Calculated properties

bare Ru(0001) versus methylated amorphous SiO₂ (SiOCH model) with 2.8 Si-CH₃ per nm² and 1.4 OH per nm², initial uptake of tricarbonyl(trimethylenemethane)ruthenium after the inhibitor thiophene (100 Pa; a full layer wherever it stays), precursor at 10 Pa by transition-state theory on r2SCAN+rVV10 (no better than guessing on published processes) (remark: this method missed its lab check on sticking probabilities; first steps on ideal surfaces, not a film's selectivity; one patch of a glass that a learned potential made; the slab may have a lower form; this approach missed its lab check on selectivity; uptake on Ru(0001) may be too high; uptake on SiOCH may be too low) -> log10 of the uptake rate ratio of Ru(0001) to SiOCH at 150 °C 8.9